{"formula": "Ca2MgNi9", "sg": "R-3m, no. 166", "xc": "r²SCAN", "mean Bader basin volume (Ca) [Å³]": 12.2, "mean Bader basin volume (Mg) [Å³]": 6.2, "mean Bader basin volume (Ni) [Å³]": 14.9}
{"formula": "Rb2Te2O7", "sg": "Pbam, no. 55", "xc": "r²SCAN", "electron mass (along a) [m_e]": 0.45, "electron mass (along c) [m_e]": 0.49, "electron mass (along b) [m_e]": 0.78}